At the r2SCAN meta-GGA level, Sc2NbO5 (P21) (no spin) shows a formation enthalpy of -3.40 eV per atom.
According to r2SCAN meta-GGA, spinel ZnGa₂O₄ (Fd3̄m) (spin-restricted) has a formation enthalpy of -2.01 eV per atom.